Computed values

According to r2SCAN, FeGe2SeTe2 (space group Immm) (remark: not the ground state) has a mean atomic volume of 23.6 Å3/atom. According to PBEsol, cubic MgNbRh2 (space group #225) has a mean atomic volume of 15.1 Å3/atom. According to PBEsol, rhombohedral MnFe2Al4 (space group #166) (external pressure of 20 GPa) (remark: doubtful) has a volumetric change of -11.15 %. According to PBEsol+SOC, tetragonal SmZn2Ge2 (space group #139) (using the SmAg2Ge2 cell parameters) has a net magnetic moment μ of 1.18 μ_B/atom.